PBEsol ΔSCF on r²SCAN+rVV10 geometries gives a surface Ti atom (bonded to 11 Ti, and to Mo and Cl of the adsorbate; 0.3 Å below the adsorbate-free surface's top heavy atom) beside the adsorbed product of the step MoCl5 → MoCl4* + Cl* on uncovered (0001) face of titanium (adsorbed at an areal density of 0.84/nm²) (remark: its lab check passed, but had no case like this; the product may have lower forms) a Ti 2p3/2 binding energy (referenced to the Fermi level, calibrated to one measured line) of 453.42 eV and a Ti 2p3/2 core-level shift with respect to the substrate line of -0.32 eV.